| Formula | Space group | Case | Functional | Result |
|---|---|---|---|---|
| In4Al3GaP8 | P3m1 | - | DFT-PBEsol | formation energy -0.3 eV/atom |
| Sn3Si5 | R3m | Sb substituting for Sn (site 1 of 3), under +1.6% of biaxial strain in the (0001) plane, 8.33% Sb | revPBE | density of states within about 0.4 eV of the Fermi level 0.135 states/eV per atom |
| CsLaSi4 | C2221 | - | DFT-PBEsol | volume 24 Å³/atom |
| Ti2SiGe | P-6m2 | (010) surface, 5.2 Å film | DFT-PBEsol | density of states within about 0.2 eV of the Fermi level 0.929 states/eV per atom |